First-principles data

Crystal & System & Functional & Remark & Result \\
\hline
clean rutile TiO$_2$(110) surface & recoil ejection of Ti from the surface, PKA: Ti with 5 Ti–O bonds to the surface, depth from topmost atom: 1.44 Å, E$_{PKA}$ = 27.24 eV, direction: outward normal, cell: 1.15 nm², temperature: 0 K, one trajectory & r2SCAN molecular dynamics & - & potential energy gain after 5.21 fs 1.69 eV; potential energy gain after 10.64 fs 4.17 eV; potential energy gain after 15.49 fs 7.04 eV; potential energy gain after 22.06 fs 10.71 eV; potential energy gain after 28.35 fs 13.42 eV; potential energy gain after 36.95 fs 16.16 eV \\
Ga_Ta in a-Ir$_{45}$Ta$_{55}$ & average over sites & PBEsol on r2SCAN geometries & not checked against measurements; a learned potential made the glass; only 2 sites gave a value; sites were chosen for an easy hop of the host's atom & defect-pair binding energy with a neighbouring V_Ta (positive: attractive, negative: repulsive) -0.25 eV \\
single O vacancy in the near-interface region of an amorphous SiO$_2$/($\bar{2}$01)-oriented β-Ga$_2$O$_3$ structure & β-Ga$_2$O$_3$ side of interface 1, 3.7 Å deep, site bound to 3 Ga atoms & TASK & one site in one model; a metastable level in HSE06; not converged with the cell's size; the same calculation in HSE06 missed its lab check & ε(+1/0) above the β-Ga$_2$O$_3$ valence band maximum 1.56 eV \\
gas-phase ion-pair formation e⁻ + Cr(CO)4(NCMe) → Cr(CO)4⁻ + MeCN⁺ + e⁻ & NCMe: acetonitrile & r2SCAN-D4//ωB97X-D3(BJ) & not checked against measurements & minimum energy thermochemically required for the reaction at 0 K 11.19 eV \\
sapphire (aluminium oxide) & Y dopant on an Al site neighboring a C dopant on an Al site, charge 0, spin 1/2, about C1 symmetry, nucleus: O with 1 C at 1.38 Å and 3 Al at 1.95 to 2.18 Å, 1.38 Å from the atom with the most spin & PBEsol on HSE06 geometries & - & isotropic part of the ¹⁷O hyperfine tensor -10.3 MHz; electron–nuclear dipolar coupling constant T for ¹⁷O (A∥ = A$_{iso}$ + 2T) -13.1 MHz; ¹⁷O quadrupole coupling constant -8.32 MHz; N↑ − N↓ in the atom's Voronoi cell 0.071 electrons \\
amorphous Ga-Zn-O with Ga:Zn = 1:1 & Ga atom (neighbours O at 1.83, 1.93, 1.95, 1.95 and 2.12 Å; nearest metal Zn at 3.12 Å), defect-free quenched configuration #3 & HSE06 ΔSCF on r2SCAN geometries & not checked against measurements; a learned potential made the glass & Ga 2p core-level binding energy shift relative to the Ga average in the defect-free film -0.13 eV \\
amorphous In-Zn-O with In:Zn = 1:1 & O atom (bonded to 1 In and 2 Zn; 3.42 Å from the defect) at interstitial H (charge +1; as a hydroxyl; nearest metals In at 2.6 Å, In at 2.6 Å, In at 2.8 Å, Zn at 2.9 Å and Zn at 3.1 Å) & r²SCAN & such values missed their lab check; a learned potential made the glass & ¹⁷O quadrupolar coupling constant C_Q 4.90 MHz; EFG asymmetry parameter η 0.52 \\
amorphous SiO$_2$ surface carrying 4.1 × 10¹⁴ OH/cm² & band of the torsion of OH bonded to Si (mixed with the motion of the slab's own bonds; skeletal bend at Si bonded to four O; one mode per cell) at the reacting site after the step O-H* + SiMe3(NEt2) → O-SiMe2(NEt2)* + CH4, lateral cell size 1.5 nm² & rev-vdW-DF2 & such values missed their lab check in r2SCAN+rVV10; one small patch, and a learned potential made the glass; the product may have lower forms; less sure, as it couples to atoms that were held & harmonic frequency ω 780 cm^-1 \\
Be-doped wurtzite Zn$_{0.67}$Mg$_{0.33}$O with Be on 4.17% of cation sites & zero stress, one Zn$_{30}$Mg$_{16}$Be$_2$O$_{48}$ special quasirandom structure (SQS) & LDA & not checked against measurements & kt² 11.6 % \\
adsorbed SiHCl$_3$ → adsorbed SiHCl$_2$ + adsorbed Cl on Co/Si-terminated CoSi(100) bearing 0.6 iPr-dad ligands per nm² & 1.56 nm² cell, iPr-dad: 1,4-diisopropyl-1,4-diazabutadiene & rev-vdW-DF2 & - & Cl–Si distance in the transition state, breaking bond 2.82 Å; imaginary frequency of the transition state (magnitude, rigid slab) 151 cm^-1; net Bader charge of the adsorbate at the transition state -0.67 e; ΔZPE‡ (forward) -0.03 eV \\
ZrCp(NMe2)3 adsorbed on bare GaAs(110) & intact molecule, surface coverage 0.74 nm^-2 & r2SCAN+rVV10 & - & substrate deformation energy E$_{def}$,sub 0.44 eV; adsorbate strain energy (distortion/interaction analysis) 1.10 eV; interaction energy of the deformed adsorbate and surface -3.08 eV; nonlocal correlation contribution to the adsorption energy (dispersion) -0.79 eV \\
baddeleyite-type hafnium dioxide & O vacancy defect neighboring a S dopant on an O site, most stable geometry for each charge state & r²SCAN & the supercell may bias an open shell's anisotropy; not checked against measurements & minimum eigenvalue of the elastic dipole tensor P(q = +1), electron chemical potential at the VBM (positive for a defect that expands the host) -2.5 eV; intermediate principal value of the force dipole tensor (elastic dipole, positive for dilation of the crystal) in the +1 charge state, E$_F$ at the valence band top 7.7 eV; elastic dipole tensor, max. principal value (q = +1, E$_F$ at VBM, > 0 for expansion) 12.6 eV \\
heavily doped InGaZnO$_4$ (R3m) in which 1.4×10²¹ scandium atoms per cm³ replace 11.1% of the zinc atoms & periodically doped crystal, Ga and Zn segregated by layer, neutral dopants, cell held at the pristine r2SCAN size and shape, no spin-orbit interaction & r²SCAN & not checked against measurements & root-mean-square matrix element for electron scattering by dopants, multiplied by the cell volume, at wavevector transfer 0.73 Å⁻¹ and 1.51 eV from the band edge 16 eV Å³ \\
bare Si0.5Ge0.5(100), with buckled dimers (p(2×2)) & Cl atom (bonded to Mo, and to Si of the surface) of intact adsorbed MoO2Cl2, coverage 0.82 per nm² & r2SCAN ΔSCF on r2SCAN+rVV10 geometries & its lab check passed, but had no case like this; one random arrangement of the alloy; at best metastable, as a reacted form is lower; less sure, as electrons probably drifted into a level that the hole pulls down & Cl 2p3/2 core-level binding energy (CLBE, from the surface's pre-adsorption vacuum level, aligned to one measured peak) 204.54 eV \\
Fe_In with added H near the a-HfO$_2$/a-In$_2$O$_3$ interface & a-In$_2$O$_3$ side of interface 1, d = 3.0 Å & TASK & one site in one model; a metastable level in HSE06; the glass itself may hold the carrier; not checked against measurements & Fermi level above the amorphous In$_2$O$_3$ VBM at which charge states +2 and +1 have equal formation energy 0.74 eV \\
vacant O site near the interface of orthorhombic-phase HfO$_2$(100) on amorphous SiO$_2$ & 4.5 Å deep on the o-HfO$_2$ side of interface 2, site bound to 3 Hf & HSE06 & one site in one model & total spin magnetisation in charge state +2 0.00 μB; minimum Hf–Hf distance across the vacancy (q = +2) 3.78 Å \\